{"compound": "Al1 Ba2 O6 Ta1", "space_group": "No. 123", "method": "MACE-MPA-0 (machine-learned potential)", "B_0 [GPa]": 148}
{"compound": "Cu1 Ga3 Sc2", "space_group": "No. 25", "method": "DFT-PBEsol", "average DOS within approximately ±0.4 eV of the Fermi level [states/eV per atom]": 0.539}
{"compound": "K4Na2PAs", "space_group": "P-6m2", "method": "DFT-r2SCAN", "CBM effective mass [m0]": 0.16}
{"compound": "Cr1 Cu3", "space_group": "No. 221", "method": "WC", "remark": "not the ground state", "average DOS within approximately ±0.2 eV of the Fermi level [states/eV per atom]": 0.528, "avg. Fermi velocity v_F [10⁵ m/s]": 4.475, "spin polarization P close to the Fermi level [%]": -8.03, "largest local magnetic moment (spin contribution) [Bohr magnetons]": 3.450}